BaSrPb2O6 (Pmn2_1) was studied in r2SCAN, where its bulk modulus equals 119 GPa. The (01-18) surface of SrCa3O4 (R-3m) was studied in r2SCAN, where its surface energy equals 0.71 J m⁻². The (010) surface of Ti3CuO (Cmcm) was studied in r2SCAN, where its surface energy equals 2.03 J m⁻². rubidium hexafluororuthenate(V) (R-3m) was studied in r2SCAN, where its bulk modulus equals 19 GPa. Er2InH2 (I4/mmm) was studied in HSE06 (remark: 4f levels left out), where its calculated band gap equals 0.00 eV. Within r2SCAN+rVV10, double perovskite calcium orthotellurate is found to have a ΔE_f of -2.69 eV/atom. Within AMSET without the carriers' screening of phonons (r2SCAN's bands fitted to HSE06's, with spin-orbit coupling), 3R-ZrCl2 (R3m) is found to have a hole mobility at 900 K (AMSET) of 70 cm2/V·s, a maximum p-type power factor at 900 K from AMSET of 50.8 μW/(cm K²), an AMSET-predicted Seebeck coefficient α at n_h = 10¹⁹ cm⁻³ and T = 900 K of 505 μV K⁻¹, a maximum p-type thermoelectric figure of merit at 900 K (assumed κ_L) of 2.39, an AMSET-calculated p-type mobility at 900 K along the axis with the second-highest mobility of 105 cm2/V·s and a Fröhlich scattering rate for holes in the pristine material at 900 K of 30.3 per ps. Lu2Hf2O7 (C2/m) was studied in r2SCAN, where its r2SCAN electronic dielectric constant equals 3.49.